r2SCAN+U run on Ca1 Ni2 O10 P2 (No. 70) finished: energy of formation = -2.04 eV/atom
DD-RSH-CAM run on La1 O9 Ta3 (No. 12), tungsten incorporated on the tantalum sublattice, 4i site at (0.25, 0, 0.73) (remark: further charges may be stable) finished: transition level below conduction band (0/-1) = 0.49 eV
r2SCAN run on Au2 In1 Mg1 Sr1 (No. 119) finished: field gradient Vzz (Au) = 17.7 ×10²¹ V/m², field gradient's asymmetry (Au) = 0.89, quadrupole coupling size (Au) = 234 MHz, highest NQR line (Au) = 131 MHz
r2SCAN with spin–orbit coupling run on Cd1 Cr1 Ga1 O4 (No. 74) finished: magnetic anisotropy constant = 0.021 MJ/m³, magnetic anisotropy energy = 0.011 meV per magnetic atom
r2SCAN+rVV10 run on HoAs(100) on B4C(010) finished: interface dipole = -1.12 eV
r2SCAN run on FePt2 (Cmcm) finished: field gradient's asymmetry (Fe) = 0.64
r2SCAN with HSE06 band edges run on Zn2GaPN4 (I-4), interstitial Ga finished: transition level above valence band (+3/+2) = 2.30 eV, transition level below conduction band (+3/+2) = 1.58 eV, transition level above valence band (+2/+1) = 2.48 eV, transition level below conduction band (+2/+1) = 1.40 eV, transition level above valence band (+1/-1) = 3.27 eV, transition level below conduction band (+1/-1) = 0.61 eV
r2SCAN with spin–orbit coupling run on C3 Mn2 Zr2 (No. 12) finished: magnetic anisotropy constant = 0.44 MJ/m³, magnetic anisotropy energy = 0.12 meV per magnetic atom
r2SCAN run on Ag1 Cu1 La6 (No. 139) finished: net moment = 0.00 μB/atom
r2SCAN with spin–orbit coupling run on Al1 Cr1 H6 K1 (No. 187) finished: orbital moments (spins along c, Cr) = 0.005 μB, orbital moments (spins along c, Al) = -0.002 μB, orbital moments (spins along a, Al) = -0.001 μB
r2SCAN with HSE06 band edges run on zinc oxide (No. 186), carbon incorporated on the oxygen sublattice, 2b site (1/3, 2/3, 0.96) finished: transition level above valence band (+4/+3) = 0.79 eV, transition level below conduction band (+4/+3) = 1.65 eV
r2SCAN+rVV10 run on Ba1 Ga1 La1 (No. 129) finished: field gradient Vzz (Ba) = 1.03 ×10²¹ V/m², field gradient's asymmetry (Ba) = 0.20, quadrupole coupling size (Ba) = 5.89 MHz, highest NQR line (Ba) = 2.96 MHz, field gradient Vzz (La) = 11.8 ×10²¹ V/m², field gradient's asymmetry (La) = 0.00
r2SCAN+U run on Rb2Ni(H2P2O7)2·2H2O (No. 2), at 300 kelvin finished: frequency below which heat is carried (90%) = 202 cm-1
r2SCAN run on MoPt2Ag (P4/mmm) finished: field gradient Vzz (Mo) = 0.55 ×10²¹ V/m², quadrupole coupling size (Mo) = 0.294 MHz, highest NQR line (Mo) = 0.088 MHz, field gradient Vzz (Pt) = 5.53 ×10²¹ V/m², field gradient's asymmetry (Pt) = 0.00
r2SCAN run on MgIrIn (Fddd) finished: field gradient Vzz (Ir) = -32.7 ×10²¹ V/m², field gradient's asymmetry (Ir) = 0.39
HSE06 with spin–orbit coupling run on La1 O6 Rh1 Te1 (No. 163), electron carriers finished: Seebeck coefficient at 900 K (doping 1e+18 per cm³) = -820 μV/K, Seebeck coefficient at 900 K (doping 1e+19 per cm³) = -622 μV/K, Seebeck coefficient at 900 K (doping 1e+20 per cm³) = -424 μV/K, Seebeck coefficient at 900 K (doping 1e+21 per cm³) = -224 μV/K
r2SCAN run on calcite calcium carbonate, at 300 kelvin finished: lattice thermal conductivity within one 100 nm grain (a) = 3.2 W/(m K), lattice thermal conductivity within one 100 nm grain (b) = 3.2 W/(m K), lattice thermal conductivity within one 100 nm grain (c) = 3.4 W/(m K)
r2SCAN run on Pt1 Rh2 Ru1 (No. 119) finished: field gradient Vzz (Ru) = -0.47 ×10²¹ V/m², quadrupole coupling size (Ru) = 5.22 MHz, highest NQR line (Ru) = 1.57 MHz, field gradient Vzz (Pt) = -1.32 ×10²¹ V/m², field gradient's asymmetry (Pt) = 0.00
r2SCAN with spin–orbit coupling run on Ir2 V1 Zn2 (No. 65) finished: orbital moments (spins along b, Ir) = 0.002 μB, orbital moments (spins along c, V) = 0.026 μB, orbital moments (spins along c, Ir) = 0.018 μB
r2SCAN run on Ba5 Bi1 Si2 (No. 140) finished: volume = 39.8 Å³/atom
r2SCAN run on La2 Sr1 Y1 (No. 166) finished: resistivity times mean free path along worst axis = 29.4 ×10⁻¹⁶ Ω m²
r2SCAN run on MgZn2-type TmRe2 finished: width of hyperbolic range = 0.00 eV
PBEsol run on rock salt samarium monosulfide (No. 225), 4f states included as valence states finished: spin moment of Sm = 5.57 μB
r2SCAN run on NdAuPb (P63/mmc) finished: field gradient Vzz (Au) = 20.0 ×10²¹ V/m², field gradient's asymmetry (Au) = 0.00, quadrupole coupling size (Au) = 265 MHz, highest NQR line (Au) = 133 MHz